## amorphous SiO₂ after drying, with 1.4 free OH/nm² and exposed, strained Si centers, surface Si atom (bonded to 4 O, and to O of the adsorbate; 1.0 Å below the adsorbate-free surface's top heavy atom) beside intact adsorbed H2O2, coverage 0.69 per nm²
r²SCAN ΔSCF on r²SCAN+rVV10 geometries results
remark: its lab check passed, but had no case like this; one small patch, and a learned potential made the glass; the surface is metastable, as it has a lower form
core-level Si 2p3/2 binding energy (from the vacuum level of the adsorbate-free surface, calibrated to one measured line): 109.49 eV
core-level Si 2p3/2 binding-energy shift (relative to the substrate's own line): 0.67 eV
initial-state part of the Si 2p3/2 shift (relative to the substrate's own line): 0.74 eV
final-state (screening) part of the Si 2p3/2 shift (relative to the substrate's own line): -0.07 eV

## methylated silica glass (SiCOH) with three Si atoms per methyl group (simulation cell Si₃₀C₁₀O₅₅H₃₀), reaction Si-O + HCl → Si-Cl + H-O of one molecule with one Si-O bond, at one 1.62 Å bond picked for a low transition state, with the attacked Si bonded to 4 O, and the leaving O to 2 Si at an angle of 122° to the bond
PBE0-D3(BJ) on r²SCAN+rVV10 geometries results
remark: barely checked against measurements; the glass is a bond-switching model; probably about 0.2 eV too low, to judge by coupled cluster on molecules
transition-state energy (relative to the free gas and the empty glass): 0.78 eV
activation barrier (from the molecule's lowest state beside the bond): 1.20 eV

## m-hafnium oxide, Ti(Hf), in its lowest form at each charge
HSEsol results
remark: the supercell may bias an open shell's anisotropy; not checked against measurements
lowest principal value of the elastic dipole (positive if it expands the crystal) (charge -1, Fermi level at the valence band top): -5.4 eV
middle principal value of the elastic dipole (positive if it expands the crystal) (charge -1, Fermi level at the valence band top): -2.3 eV
highest principal value of the elastic dipole (positive if it expands the crystal) (charge -1, Fermi level at the valence band top): 2.0 eV

## Ru(cyclo[CH2CHCHCHCHCH])(CO)3 adsorbed on Ru/Si-terminated CsCl-type RuSi(110)
r²SCAN+rVV10//rev-vdW-DF2 results
remark: the same calculation in rev-vdW-DF2 missed its lab check
formation energy (against Ru(s), CH4(g), H2O(g) and H2(g)): 11.91 eV

## amorphous InGaZnO4, O atom (neighbours Ga at 1.84 Å (which has 4 O), Zn at 2.04 Å (5 O), In at 2.13 Å (6 O)), defect-free, quenched sample 8, 1 eV broadening, energy scale calibrated to ZnO's measured peak
r²SCAN with a full core hole results
remark: such values missed their lab check; a learned potential made the glass
onset of the O K-edge absorption (where the cross-section reaches 0.25 Mb): 531.68 eV
centroid of the O K-edge absorption (over 528 to 548 eV): 538.69 eV
peak energy of the O K-edge absorption (1st of 2 peaks): 534.3 eV
peak energy of the O K-edge absorption (2nd of 2 peaks): 538.0 eV

## Al3Zr [I4/mmm], Ti on Al's site, the 4d Al site, D023 structure
RPBE results
remark: not checked against measurements
formation energy relative to that of Ti's most stable site (extreme Al-rich limit, where a native defect costs no energy): 2.84 eV
formation energy relative to that of Ti's most stable site (extreme Zr-rich limit, where a native defect costs no energy): 0.24 eV
formation energy relative to that of Ti's most stable site (chemical potentials midway between their two extremes): 1.21 eV

## gas-phase abstraction MoO2(acac)2 + H → MoO2(CH3C(O)CHC(CH2)O)(acac) + H2, acac: acetylacetonate
transition-state theory with Eckart tunneling on PW6B95-D3(BJ)//ωB97X-D3(BJ) results
remark: not checked against measurements
log10 of the rate constant in cm³ molecule⁻¹ s⁻¹ (100 °C, high-pressure limit): -13.3
log10 of the rate constant in cm³ molecule⁻¹ s⁻¹ (200 °C, high-pressure limit): -12.8
log10 of the rate constant in cm³ molecule⁻¹ s⁻¹ (300 °C, high-pressure limit): -12.5
log10 of the rate constant in cm³ molecule⁻¹ s⁻¹ (400 °C, high-pressure limit): -12.2

## gas-phase reaction [In(OH)3]2 → 2 In(OH)3
a collision-limit estimate on r²SCAN-D4//PBE0-D3(BJ) results
remark: not checked against measurements
log10 of an upper bound on the high-pressure rate constant in s⁻¹ (200 °C): -4.7
log10 of an upper bound on the high-pressure rate constant in s⁻¹ (300 °C): -0.7
log10 of an upper bound on the high-pressure rate constant in s⁻¹ (400 °C): 2.0

## Al₂O₃/Ge(001) interface with a nearby oxygen vacancy, 3.5 Å into the amorphous Al2O3 from interface 1, the upper (001) face of Ge against Al2O3, at a site bonded to 3 Al
r2SCAN meta-GGA results
remark: one site in one model; one charge is only metastable; includes a wider rearrangement of the stack; not converged with the cell's size; a lower structure may be missing; the same calculation in HSE06 missed its lab check
transition level above valence band of Ge (+2/+1): 2.08 eV
transition level above valence band of Ge (+2/0): 1.28 eV

## the reaction Mo((CH3)3CN)2Cl2* + AlH3* → Mo((CH3)3CN)2Cl* + AlH3Cl* on Mo(110)
harmonic transition-state theory on rev-vdW-DF2 results
remark: this method missed its lab check on barriers; a lower path, on which other bonds change too, may exist; the barrier may be far too high, as the path may not begin at the reactant's lowest pose
log10 of the forward rate constant in s⁻¹ (200 °C, per site at unit coverages): 4.2
log10 of the forward rate constant in s⁻¹ (300 °C, per site at unit coverages): 5.5
log10 of the forward rate constant in s⁻¹ (400 °C, per site at unit coverages): 6.4

## InP [F-43m], O on P's site at the coherent twin boundary on (111), a rotation twin, charge +1, relative to its site in the bulk on the polar fault's lower-energy side
r²SCAN (VASP) results
remark: not checked against measurements; uncertain by about 0.005 eV from the potential step across the fault
site energy (1.3 Å from the fault's middle towards the cation face, in hexagonal stacking): -0.027 eV
site energy (2.1 Å from the fault's middle towards the anion face, in cubic stacking): 0.024 eV
site energy (4.7 Å from the fault's middle towards the cation face, in cubic stacking): 0.006 eV
site energy (5.6 Å from the fault's middle towards the anion face, in cubic stacking): 0.015 eV

## amorphous In-Zn-O with In:Zn = 1:5, Zn atom (bonded to 4 O; to 5 O without the defect; 2.55 Å from the defect) at an O vacancy (charge +2; the missing O was bonded to 3 In and 2 Zn; nearest metals In at 2.5 Å, In at 2.5 Å, Zn at 2.5 Å, In at 2.6 Å and Zn at 2.7 Å)
HSE06 on r²SCAN geometries results
remark: such values missed their lab check; a learned potential made the glass
quadrupole coupling C_Q of ⁶⁷Zn: 15.5 MHz

## reaction Ru(acac)2(CO)2* → Ru(CH3C(O)CHC(CH2)O)(acac)(CO)2* + H* on Ru(0001), acac: acetylacetonate
RPBE//rev-vdW-DF2 results
energy of the transition state relative to the gas-phase reactant: 0.58 eV

## AlF3 adsorbed on Al-terminated γ-TiAl(110)
r²SCAN+rVV10//rev-vdW-DF2 results
remark: the same calculation in rev-vdW-DF2 missed its lab check; the slab's lower magnetic state isn't used
adsorption energy (negative if bound): -2.48 eV
formation energy (against Al(s), HF(g) and H2(g)): -6.27 eV

## gaseous Si2⁺, quartet, cation of: disilicon
PBE0-D3(BJ)//ωB97X-D3(BJ) results
remark: the doublet is spin-contaminated, so the true gap may differ much
electronic energy of the doublet relative to the quartet: 0.27 eV

## gas-phase reaction Ni(dmap)2 → NiH(dmap) + CH3N(CH3)CH2C(CH3)O, dmap: 1-dimethylamino-2-propoxide
RPBE//ωB97M-V results
remark: the same calculation in ωB97M-V missed its lab check on main-group barriers; the saddle lies below the separated products; a ground state's spin is unsure; the products need a change of spin
activation enthalpy at 298 K (one step): 136.5 kJ/mol

## Si₂Ge≡Si• defect at a HfO₂/SiO₂ dielectric on Si₀.₇₅Ge₀.₂₅(001) pseudomorphic to Si, 0.4 Å into the Si0.75Ge0.25 from interface 1, the upper (001) face of Si0.75Ge0.25 against SiO2, total charge +1, reaction: Si-H + H in a bond of the channel → bare Si + H2
HISS + transition-state theory with a kT/h prefactor results
remark: one path at one site in one model; the reactants have a lower arrangement; the same calculation in HSE06 missed its lab check
log10 of the zero-point-corrected forward rate per second (at 125 °C): 1.2
log10 of the zero-point-corrected forward rate per second (at 400 °C): 6.2

## BaMgGe [P4/nmm], r2SCAN structure
PBEsol + Boltzmann transport with a constant relaxation time results
remark: the same calculation in r2SCAN missed its lab check on Hall coefficients for a constant mean free path; the mean Hall coefficient's sign depends on the scattering that is assumed; so anisotropic that a polycrystal's value can lie far from the mean
ordinary weak-field Hall coefficient at 295 K (negative if electron-like) (field along a): -11.1 ×10⁻¹⁰ m³/C
ordinary weak-field Hall coefficient at 295 K (negative if electron-like) (field along c): 15.3 ×10⁻¹⁰ m³/C
ordinary weak-field Hall coefficient at 295 K (negative if electron-like) (averaged over directions): -2.29 ×10⁻¹⁰ m³/C

## beta-silicon nitride, V(N)–Si(N) complex, charge +1, spin 1/2, on the N site with 3 Si at a mean 1.73 Å and the N site with 3 Si at a mean 1.74 Å, about C1 symmetry, nucleus: Si with 3 N at 1.73 Å, with the most spin
HSE06 hybrid DFT results
remark: the isotropic part lacks core polarization
isotropic ²⁹Si hyperfine coupling a: -437 MHz
axial ²⁹Si hyperfine coupling b (A∥ = a + 2b): -34.7 MHz

## amorphous In-Ga-Zn oxide (In:Ga:Zn = 2:1:2), In atom (neighbours O at 2.13, 2.13, 2.16, 2.21, 2.21 and 2.42 Å; nearest metal In at 3.16 Å; 4.59 Å from the defect) at an O vacancy (charge +1; the missing O was bonded to 1 In, 1 Ga and 1 Zn; nearest metals Zn at 1.8 Å, In at 1.9 Å, Ga at 2.4 Å, Zn at 3.0 Å and In at 3.3 Å)
r2SCAN meta-GGA results
remark: a learned potential made the glass; this form is never the stable one in HSE06
net s spin on the atom (in its PAW sphere): 0.002 electrons
net p spin on the atom (in its PAW sphere): 0.001 electrons
net d spin on the atom (in its PAW sphere): 0.001 electrons

## TS for the homogeneous vapor-phase exchange of ligands that converts GeCl₄ and AlI₃ into GeCl₃I and AlClI₂, singlet path
ωB97X-D3(BJ) results
Al-Cl distance (forming bond): 2.26 Å
Al-Cl Mayer bond order (forming bond): 0.71

## gas-phase ion-pair formation e⁻ + CH2=CF → CF⁺ + CH2⁻ + e⁻, parent molecule: 1-fluorovinyl radical
PBE0-D3(BJ)//ωB97X-D3(BJ) results
remark: not checked against measurements
thermochemical threshold energy at 0 K: 14.31 eV

## bare Co(0001), ordered monolayer of the phosphonic acid C11H25O4P (R-PO(OH)2 → RPO3H* + ½ H2, R = 11-hydroxyundecyl), 4.76 molecules per nm², 1 per cell
rev-vdW-DF2 results
number of gauche bonds in the tails: 0 per cell
mean number of bonds to the surface: 3 per molecule
mean bond length from the molecule's O to the surface's Co: 2.14 Å

## bilayer of MoSSe (S-Mo-Se from the bottom) on MoSSe (Se-Mo-S from the bottom) sliding from AbA BaB to AbA CbC stacking, sites lettered from the bottom, anions in capitals
rev-vdW-DF2 results
remark: not checked against measurements
lattice constant (fixed at the lone layer's): 3.228 Å

## C at the Σ5 (310)[001] symmetric tilt grain boundary in fcc Cu, interstitial, 1.24 solute atoms per nm²
PBEsol + Landauer transport results
remark: the same calculation in r2SCAN missed its lab check on pure metals' clean boundaries
specific resistance added to the clean boundary's: 0.143 fΩ m²
specific resistance: 0.295 fΩ m²
mean electron reflection probability: 25.3 %
Landauer conductance per area: 0.8577 ×10¹⁵ S/m²

## splitting of adsorbed RhCl into rhodium and chlorine adatoms on the (211) face of rhodium already covered with 7.5 oxygen atoms per square nanometer, 1.07 nm² cell
rev-vdW-DF2 results
remark: the barrier may be far too high, as the path may not begin at the reactant's lowest pose; the surface itself rearranges; the layer rearranges into a higher form than its reference, and a lower one may exist
Rh-Cl distance in the transition state (breaking bond): 3.17 Å
magnitude of the transition state's imaginary frequency (rigid slab): 45 cm-1
net Bader charge on the adsorbate in the transition state: 0.25 e
zero-point correction to the forward barrier: -0.01 eV

## calcium fluoride [Fm3̄m], V(F), in its lowest form at each charge
HSE06 hybrid DFT results
remark: not checked against measurements
relaxation volume (charge -1, Fermi level at the valence band top): 9.7 Å³
relaxation volume (charge -1, Fermi level at the conduction band bottom): -2.5 Å³
slope of the formation energy with tensile biaxial strain in the (001) plane (charge -1, Fermi level at the valence band top): -74 meV/%
slope of the formation energy with tensile strain under uniaxial stress along [110] (charge -1, Fermi level at the valence band top): -19 meV/%

## two-atom system of uncharged Li and Sb in free space, lowest electronic state found, head-on collision, by centre-of-mass energy
scalar-relativistic r²SCAN results
remark: not checked against measurements
distance of closest approach (at 1 eV): 1.838 Å
distance of closest approach (at 3 eV): 1.661 Å
distance of closest approach (at 10 eV): 1.341 Å
distance of closest approach (at 30 eV): 1.037 Å
distance of closest approach (at 100 eV): 0.762 Å
distance of closest approach (at 300 eV): 0.534 Å

## clean Ge(001) 2×1, reaction Sn (second layer) + Ge (top layer) → Sn (top layer) + Ge (second layer) (direct exchange between the top two layers; the two bonded atoms swap places directly, with no adatom or vacancy to help), 2.56 nm² cell
r²SCAN+rVV10 results
remark: a bare dimer is flat rather than buckled in some state
zero-point correction to the reaction energy: 0.00 eV

## Si(111) covered by 1 ML F (one per top Si atom), etch step ClF(g) → Cl (on the site's own Si) + F (on the site's own Si), with the surface's Si-Si (the named bond) and Si-F parted (the first reaction of ClF near the Si-Si back bond of (*Si)3SiF), 1.15 nm² cell
HSE06-D3(BJ)//r²SCAN+rVV10 results
remark: r2SCAN+rVV10 missed its lab check on barriers; another bond may react more easily
activation barrier (from the adsorbed state): 0.86 eV
transition-state energy (relative to the separated reactants): 0.77 eV
reverse barrier: 4.47 eV
overall barrier (largest rise from any state to a later one): 0.86 eV

## gaseous Hf(NMe2)3(dmp), dmp: 3-dimethylaminopropyl
PBE0-D3(BJ) results
dipole moment: 3.17 D
HOMO energy: -5.21 eV
theoretical HOMO-LUMO gap: 4.87 eV
zero-point energy: 1079.0 kJ/mol
standard entropy at 298 K: 670 J/(mol K)
harmonic wavenumber of the strongest infrared band: 2948 cm-1

## zincite (zinc oxide), Pd(Zn), net spin 3 μB at charge +1 and 2 μB at charge 0
HISS results
remark: such barriers missed their lab check, and real ones can be far lower
Marcus capture barrier (electron capture at charge +1): 0.41 eV
classical capture barrier from the configuration-coordinate curves (hole capture at charge 0): 0.10 eV
Marcus capture barrier (hole capture at charge 0): 0.07 eV